When Rb2KTcO4 in I-4 is calculated with r2SCAN, the electron effective mass is 2.00 m_e.

We ran r2SCAN+U on HfNiO6Pt in P42nm and found that its electron effective mass is 5.50 m_e.

We ran r2SCAN on Rb2HfF6 in P42/mnm and found that its electron effective mass is 0.61 m_e.

We ran r2SCAN+rVV10 on AgCsKP in P21/m and found that its electron effective mass is 0.39 m_e.

We ran r2SCAN+rVV10 on Fr3RbSe2 in P-4m2 and found that its electron effective mass is 0.29 m_e.

We ran r2SCAN+rVV10 on AuBr2HRb4 in P2/m and found that its electron effective mass is 0.58 m_e.

We ran r2SCAN+U+rVV10 on CaFe2I8 in C2/m and found that its electron effective mass is 6.00 m_e.

We ran r2SCAN+rVV10 on C10H9FN2O4 in P-1 and found that its electron effective mass is 8.10 m_e.

When BeF4InTl in P21/m is calculated with r2SCAN, the electron effective mass is 0.93 m_e.

We ran r2SCAN on KNdO3Pd in C2/m and found that its electron effective mass is 0.53 m_e.

When AmBiCl2O2 in P4mm is calculated with r2SCAN, the electron effective mass is 2.20 m_e.

We ran r2SCAN on InNbO6Ti in P-31c and found that its electron effective mass is 1.00 m_e.

We ran r2SCAN+rVV10 on C15H15MnN4O5 in P-1 and found that its electron effective mass is 11.00 m_e.

When AcAsMnO6 in P312 is calculated with r2SCAN+U, the electron effective mass is 11.00 m_e.

When KRbS2SeV in C2/m is calculated with r2SCAN+rVV10, the electron effective mass is 2.70 m_e.

When CsO5PV in P212121 is calculated with r2SCAN+U, the electron effective mass is 21.00 m_e.

We ran r2SCAN on Ag3CuF8Li3 in C2/m and found that its electron effective mass is 20.00 m_e.

When RbLiSbCl6 in P312 is calculated with r2SCAN+rVV10, the electron effective mass is 6.60 m_e.

When BaScSe2F in P4/mmm is calculated with r2SCAN, the electron effective mass is 0.39 m_e.

We ran r2SCAN+rVV10 on Br4Gd4Os in C2/c and found that its electron effective mass is 2.00 m_e.

When F5NiY in C2/c is calculated with r2SCAN+U, the electron effective mass is 15.00 m_e.

We ran r2SCAN+rVV10 on ordered Rb0.5K0.5Te in P-62m and found that its electron effective mass is 0.30 m_e.

We ran r2SCAN on NaZnSc(SO4)3 in R3c and found that its electron effective mass is 39.00 m_e.

We ran r2SCAN on Ac2KNpO8 in P2/m and found that its electron effective mass is 5.80 m_e.

We ran r2SCAN+U+rVV10 on Br6MnRb4 in R-3c and found that its electron effective mass is 0.39 m_e.

When Na2Sb2Se6Ti in C2/m is calculated with r2SCAN+rVV10, the electron effective mass is 3.40 m_e.

When Sc2Se6Tl3Tm in C2/m is calculated with r2SCAN+rVV10, the electron effective mass is 1.10 m_e.

We ran r2SCAN+rVV10 on Nb3SeBr7 in P3m1 and found that its electron effective mass is 3.10 m_e.

When F14In3K5 in P4/mnc is calculated with r2SCAN, the electron effective mass is 0.65 m_e.

When FrNa2S4Sb in I-42m is calculated with r2SCAN+rVV10, the electron effective mass is 1.00 m_e.

When Li2Ag2MgF6 in C2/m is calculated with r2SCAN, the electron effective mass is 0.72 m_e.

When USnF6 in P2/c is calculated with r2SCAN+rVV10, the electron effective mass is 32.00 m_e.